DFT results

At the SevenNet-0 (machine-learned potential) level, a neutral vacancy on the C sublattice in CNb2S MAX phase (supercell size: 32 atoms, reference: pure elements) shows a formation energy E_f of 1.0 eV. At the MACE-MPA-0 (machine-learned potential) level, a neutral vacancy on the Ir sublattice in CoIr (space group R-3m, no. 166) (biaxial ε∥ = -1.5% in (0001) ({111} in cubic indices), 32 atoms/cell, Ir-rich chemical potentials) (remark: not the ground state) shows a formation energy E_f of 1.7 eV. At the PBE+D3(BJ) level, a neutral vacancy on the O sublattice (next to 1 Ge and 2 Sn) in GeO4Sn (space group Cmmm, no. 65) (supercell size: 24 atoms, reference: pure elements) (remark: doubtful: it includes the strain energy of another functional's geometry) shows a formation energy E_f of 3.4 eV. At the SevenNet-0 (machine-learned potential) level, a neutral vacancy on the Si sublattice in beta-silicon nitride (28-atom host supercell, N-rich regime) shows a formation energy E_f of 8.2 eV. According to PBE, a neutral Ag-on-Hf antisite (next to 4 Ag and 8 Hf) in AgCdHf2 (space group P4mm, no. 99) (biaxially strained by -1.5% in the (001) plane, supercell of 32 atoms, pure-element chemical potentials) has a formation energy E_f of 0.8 eV. According to PBEsol, a neutral vacancy on the Zr sublattice in C2TaZr (space group P4/mmm, no. 123) (supercell size: 32 atoms, reference: pure elements) has a formation energy E_f of 7.0 eV. At the PBE level, a neutral O interstitial in NZr2 (space group P42/mnm, no. 136) (24-atom host supercell, Zr-rich regime) (remark: doubtful: it includes the strain energy of another functional's geometry) shows a formation energy E_f of -4.3 eV. According to PET-OMat-S (machine-learned potential), a neutral vacancy on the Ge sublattice (site 2 of 2) in Ge3O8Si (space group P2/m, no. 10) (supercell size: 48 atoms, reference: pure elements) has a formation energy E_f of 11.1 eV. At the PBEsol level, a neutral vacancy on the Ru sublattice (site 1 of 4) in N3Ru2W (space group P3m1, no. 156) (supercell size: 48 atoms, reference: pure elements) shows a formation energy E_f of 1.4 eV. According to PBE, a neutral B interstitial in L12 Pt3V (32-atom host supercell, Pt-rich regime) has a formation energy E_f of 0.9 eV. At the r2SCAN level, a neutral H interstitial in Pt3NiAl4 (space group R3) (32-atom cell, from the pure elements) (remark: doubtful: it includes the strain energy of another functional's geometry) shows a formation energy E_f of 0.7 eV. According to revPBE+D3, a neutral O interstitial in GaIn3Se4 (space group P3m1, no. 156) (supercell size: 32 atoms, reference: pure elements) (remark: doubtful: it includes the strain energy of another functional's geometry) has a formation energy E_f of -0.4 eV.